Computed values

At the DFT (PBEsol) level, V3Mo (Fm-3m) shows a dimensionless electron–phonon coupling λel-ph of 0.851 and an electron mean free path (EMFP) at 300 K of 3.375 nm.
According to DFT (LDA), MgC2 (#136) has an average volume per atom of 12.2 Å³ per atom.
According to SOGGA, LaReSi2 (#63) has a N(E) within ~0.2 eV of EF of 0.569 states/eV per atom.
At the DFT (r2SCAN) level, InAl2PSb2 (P3m1) (remark: doubtful: the gap is so narrow that the bands may be crossed or inverted) shows a theoretical VBM–CBM gap of 0.14 eV.